- bare RuAl(110), surface Ru atom (bonded to 6 Al and 4 Ru, and to O of the adsorbate; 0.1 Å above the adsorbate-free surface's top heavy atom) beside intact adsorbed MoOCl4, coverage 1.00 per nm²: PBEsol ΔSCF on r²SCAN+rVV10 geometries (remark: its lab check passed, but had no case like this; at best metastable, as a reacted form is lower) Ru 3d5/2 BE shift from the substrate signal 0.32 eV